Calculated properties

tetragonal Pt3Fe (No. 123) by revPBE => net spin moment 0.00 Bohr magnetons per atom [lab value: Pt3Fe (disordered, Fm-3m): saturation moment per atom 1 μB (disordered by plastic deformation, 24.9 at.% Fe)]
La2RuAlO6 (P4/mmm), at 9 GPa by DFT (PBEsol) => net spin moment 0.01 Bohr magnetons per atom